Ag1 Ba1 In1 Te3 (P2<sub>1</sub>/m) by r²SCAN+rVV10 (remark: without LO-TO splitting) -> ω<sub>max</sub>(Γ) 180 cm-1
Cr2 O6 Sn1 Zn1 (R3) by r²SCAN+U (remark: without LO-TO splitting) -> ω<sub>max</sub>(Γ) 660 cm-1